Simulation summary

| Compound | Space group | System | Theory | Remark | Result |
|---|---|---|---|---|---|
| Sb1 Sc1 Se1 Te2 | R3m | nanosheet, 1 monolayer | vdW-DF-C09 | - | calculated smallest direct gap 1.048 eV |
| Si2CGe | P3m1 | - | PBE | - | unit-cell edge length a 3.464 Å; unit-cell edge length c 5.949 Å |
| Cu1 P3 Si2 | P3m1 | Ge_P (next to 4 Si), on 1 of 12 sublattice sites | PBE+D3 | doubtful: it includes the strain energy of another functional's geometry | substitution energy E_sub -0.13 eV |
| W3SeS5 | - | sheet | PBE | doubtful: it includes the strain energy of another functional's geometry | E_mix (reference: WSe₂ and WS₂ sheets of the same type) -0.057 meV atom⁻¹ |
| Al(001) | - | 4.0-Å-thick slab | PBEsol | - | near-Fermi-level density of states (DOS, window half-width ≈ 0.2 eV) 0.535 states/eV per atom |
| rock-salt MgSe(001) | - | 13.6-Å-thick slab | PW91 | - | ionization potential 5.26 eV |
| As2 Cu1 P2 Pd5 | Fmm2 | - | r²SCAN+rVV10 | doubtful: it includes the strain energy of another functional's geometry | energy of mixing ΔE_mix (reference states: Cu₃PAs and Pd₃PAs, both in space group Pmm2) 12.35 meV atom⁻¹ |
| open-framework Si (Si24) | - | (001)-oriented surface, 19.1 Å film with H-terminated surfaces | HSE06@PBE | - | E_vac − E_CBM 3.63 eV |
| Sc2 Se2 Te1 | R3m | V_Se[0] (3-fold site), -1% biaxial strain in the (0001) plane, 35-atom supercell | PBE+D3(BJ) | - | mean radial shift ⟨Δr⟩ of the defect's first neighbours (negative if inward) 0.173 Å; greatest distance moved by any host atom 0.177 Å |
| Heusler MnNi2Sb | Fm-3m | (110) surface, 4.2 Å film | r²SCAN+rVV10 | - | magnetization M 1.29 μB/atom |
| Ni1 Pd1 Si2(100) | Pmn2₁ | 8.5-Å-thick slab | PBE | - | mean nearest-neighbour (NN) spacing 2.316 Å; slab thickness between the outermost nuclei 6.721 Å; separation of the closest pair of atoms 2.231 Å |
| Al2 In1 N5 Sc2 | Cm | - | PBE0 | - | calculated largest spacing between adjacent energy levels near the Fermi level 3.596 eV; calculated energy gap between occupied and unoccupied states 3.596 eV |